Computed values

HSE06 hybrid DFT gives Ti on Hf's site in HfO2 (space group Pca21) (charge +1, spin 1/2, about C1 symmetry, nucleus: Hf with 7 O at 2.02 to 2.22 Å, 3.16 Å from the atom with the most spin) (remark: hardly checked against measurements for such a metal; a lower, rearranged state exists; the electron may be partly the host's own; the isotropic part lacks core polarization) a ¹⁷⁷Hf Fermi contact hyperfine interaction of -5.08 MHz and a ¹⁷⁷Hf anisotropic hyperfine parameter b (A∥ = a + 2b) of 0.18 MHz.
DD-PBE0 on HSE06 geometries predicts that Al_Zr–La_Hf in HfZrO₄ (HZO) (space group Pc) (polar orthorhombic phase, Hf and Zr in alternate (001) planes, charge -1, spin 1/2, about C1 symmetry, nucleus: Hf with 7 O at 2.05 to 2.20 Å, 3.27 Å from the atom with the most spin) (remark: this charge is never the stable one; the isotropic part lacks core polarization) has a ¹⁷⁷Hf Fermi contact hyperfine interaction of -9.20 MHz and a ¹⁷⁷Hf anisotropic hyperfine parameter b (A∥ = a + 2b) of -0.34 MHz.
HSE06 hybrid DFT predicts that Ti_Hf–v_Hf in HfSiO₄ (hafnium silicate) (space group I4₁/amd) (charge -1, spin 1/2, about C1 symmetry, nucleus: Hf with 8 O at 1.97 to 2.36 Å, 2.36 Å from the atom with the most spin) (remark: this charge is never the stable one; the isotropic part lacks core polarization) has a ¹⁷⁷Hf Fermi contact hyperfine interaction of -12.7 MHz and a ¹⁷⁷Hf anisotropic hyperfine parameter b (A∥ = a + 2b) of -0.43 MHz.